First-principles data

Compound, Space group, experimental value, Method, Static dielectric constant ε0
SrB2O4, P21/c, -, r²SCAN, 8.4
CaHfF6, "Fm-3m, cubic", -, r²SCAN, 5.2
Ca2GaAlO5, "Ima2, orthorhombic", -, r²SCAN, 13.6
CsRbHfWO3(BO3)2, "Pna21, orthorhombic", -, r²SCAN, 25.8
Nd3AlS6, "Cmc21, orthorhombic", -, HSEsol, 11.8
La2BeO4, "P21/c, monoclinic", -, r²SCAN, 28.9
MnTiGeO5, "Pnma, orthorhombic", -, "r²SCAN+U, with HSE06's ε∞", 12.1
ScGaO3, R3c, -, r²SCAN, 17.0
Gd2Si2O7, Fd-3m, -, "r²SCAN, with HSE06's ε∞", 17.6
TlInS2, "R-3m, rhombohedral", "TlInS2 (C2/c): static permittivity 16 (single crystal, along c, approximate, weakly dependent on temperature and frequency)", r²SCAN, 40.3
MgMoO4, "P-1, triclinic", "MgMoO4 (C2/m): static permittivity 7.07 (ceramic, microwave frequency)", r²SCAN, 4.7
WO3, "P63/m, hexagonal", WO3 (P21/c): static permittivity 300, r²SCAN+U, 9.1